Simulation summary

crystal; case; theory; result
Y-doped layered hexagonal AlN (8.33% of cation sites, layers held flat); lattice-matched in plane to wurtzite (0001), biaxially strained by -1%, one SQS supercell (Al₄₄Y₄N₄₈); r2SCAN+rVV10; "mean atomic charge of Al from Bader analysis 2.52 e; mean atomic charge of Y from Bader analysis 1.93 e; mean atomic charge of N from Bader analysis -2.47 e"
Sr/Zr co-doped zinc-blende AlN (8.33% Sr and 8.33% Zr, as fractions of cation sites); cell and ions relaxed to zero stress, single Al₄₀Sr₄Zr₄N₄₈ SQS cell; r2SCAN+rVV10; "mean atomic charge of Al from Bader analysis 2.48 e; mean atomic charge of Zr from Bader analysis 2.27 e; mean atomic charge of Sr from Bader analysis 1.41 e; mean atomic charge of N from Bader analysis -2.38 e"
(Be, Ge)-codoped AlN in the rocksalt structure (12.5% and 12.5% of cation sites, respectively); cell and ions relaxed to zero stress, single Al₃₆Be₆Ge₆N₄₈ SQS cell; r2SCAN+rVV10; "mean atomic charge of Al from Bader analysis 2.54 e; mean atomic charge of Ge from Bader analysis 2.21 e; mean atomic charge of Be from Bader analysis 1.75 e; mean atomic charge of N from Bader analysis -2.40 e"